Simulation summary

Formula & Space group & Case & Theory & Volume per atom [Å³ per atom] \\
\hline
tetragonal HgFe$_{2}$O$_{4}$ & #141 & - & PBE+U & 12.6 \\
tetragonal TiSi$_{3}$O$_{8}$ & #115 & -1% uniaxial strain along [001] & GGA-PBEsol & 18.8 \\